compound, symmetry, case, theory, remark, result
La₂PtPd₂, Immm, "(001) surface plane, 12.1 Å thick layer", DFT-LDA, -, electron work function 2.5 eV
Sn₂Mo₂S₇Te, Cm, -, r²SCAN, -, N(E) within ~0.4 eV of E_F 0.379 states/eV per atom
Hf2Ti2Mn3Ir, Pmmm, -, vdW-DF-cx, doubtful: it includes the strain energy of another functional's geometry, mixing enthalpy with respect to Pmmm Hf₄Mn₃Ir and Pmmm Ti₄Mn₃Ir 42.02 meV atom⁻¹
TaVPd₆, P4/mmm, "Mo on the vanadium site (Mo_{V}), sublattice concentration 1/4", GGA-PBEsol, -, N(E) within ~0.4 eV of E_F 0.772 states/eV per atom; total magnetic moment per cell 9.918 Bohr magnetons; largest on-site spin moment 2.090 Bohr magnetons
Sc₆Sb₂P, P6̄2m, -, HSEsol, -, N(E) within ~0.4 eV of E_F 0.773 states/eV per atom
Ti3Ni, Imm2, -, HSE03, -, N(E) within ~0.4 eV of E_F 0.846 states/eV per atom
Zr₈Au, I4/mmm, "(100) surface plane, 9.6 Å thick layer", DFT-LDA, -, electron work function 2.9 eV
CsMnBr3, P63/mmc, "neutral Mn vacancy, 30-atom cell", r2SCAN+rVV10, not the ground state, total magnetic moment per cell 23 Bohr magnetons; largest on-site spin moment 4.575 Bohr magnetons